Task: estimate the DFT (r2SCAN) result for Cu2NbO4F [Cmc21].
Answer: heat of formation -1.84 eV per atom

Task: estimate the DFT (r2SCAN) result for WCo4IrB2 [P21/m].
Answer: heat of formation -0.12 eV per atom

Task: estimate the DFT (r2SCAN) result for BaZnW2Te6 [P-1].
Answer: heat of formation -0.52 eV per atom

Task: estimate the r²SCAN+rVV10 result for ordered Sr0.5Ca0.5AgBi [P21/m].
Answer: heat of formation -0.67 eV per atom

Task: estimate the DFT (r2SCAN) result for Zr2Mn3Ge [P63/mmc].
Answer: heat of formation -0.38 eV per atom

Q: What does DFT (r2SCAN) give for Rb4KBaMg8Ga8(NO)F48·2H2O [P1]?
A: The heat of formation is -3.05 eV per atom.

Q: What does r²SCAN+rVV10 give for MnWSiS6 [Pm]?
A: The heat of formation is -0.78 eV per atom.

Task: estimate the r²SCAN+rVV10 result for Ca2SnS4 [Pbam].
Answer: heat of formation -1.63 eV per atom

Q: What does r²SCANh give for Ti2TaO2N3 [Cmcm]?
A: The heat of formation is -2.22 eV per atom.

Task: estimate the DFT (r2SCAN) result for In4WO5 [P21/c].
Answer: heat of formation -1.52 eV per atom

Task: estimate the DFT (r2SCAN) result for AuGe2BO6 [P1].
Answer: heat of formation -1.68 eV per atom

Q: What does hybrid DFT (HSE06) give for Mg2Zn2NiO5 [R-3m]?
A: The heat of formation is -1.98 eV per atom.